* ZrNb₅C₅ (space group No. 12), nitrogen dissolved at low concentration: DFT-PBEsol heat of solution of nitrogen on the carbon sublattice -2.93 eV, solution energy of N on the C site at saturation 0.36 eV, volume change per N atom substituting for C -1.2 Å³
* Hf₅TaC₄ (space group No. 12), nitrogen dissolved at low concentration: DFT-r2SCAN heat of solution of nitrogen on the carbon sublattice -3.77 eV, solution energy of N on the C site at saturation 0.15 eV, volume change per N atom substituting for C -2.0 Å³
* TiNb₃C₄ (space group No. 65), nitrogen dissolved at low concentration: DFT-r2SCAN heat of solution of nitrogen on the carbon sublattice -1.39 eV, solution energy of N on the C site at saturation 0.41 eV, volume change per N atom substituting for C -0.9 Å³
* Zr₅NbC₅ (space group No. 12), nitrogen dissolved at low concentration: DFT-r2SCAN heat of solution of nitrogen on the carbon sublattice -3.27 eV, solution energy of N on the C site at saturation 0.35 eV, volume change per N atom substituting for C -1.7 Å³
* Ti₂V₃C₄ (space group No. 12), nitrogen dissolved at low concentration: DFT-r2SCAN heat of solution of nitrogen on the carbon sublattice -2.58 eV, solution energy of N on the C site at saturation 0.58 eV, volume change per N atom substituting for C -1.1 Å³
* Zr2Al3C4 (space group P63/mmc), dilute N solute: DFT-r2SCAN heat of solution of nitrogen on the carbon sublattice -2.37 eV, solution energy of N on the C site at saturation 0.75 eV, volume change per N atom substituting for C -2.1 Å³
* Y₄C₅ (space group No. 55), nitrogen dissolved at low concentration: DFT-r2SCAN heat of solution of nitrogen on the carbon sublattice -3.14 eV, solution energy of N on the C site at saturation 0.44 eV, volume change per N atom substituting for C -5.0 Å³
* Ta2V3C4 (space group C2/m), dilute N solute: DFT-r2SCAN heat of solution of nitrogen on the carbon sublattice -1.93 eV, solution energy of N on the C site at saturation 0.26 eV, volume change per N atom substituting for C -0.2 Å³
* V₃SiC₂ (space group No. 194), nitrogen dissolved at low concentration: DFT-r2SCAN heat of solution of nitrogen on the carbon sublattice -1.26 eV, solution energy of N on the C site at saturation 0.77 eV, volume change per N atom substituting for C 2.4 Å³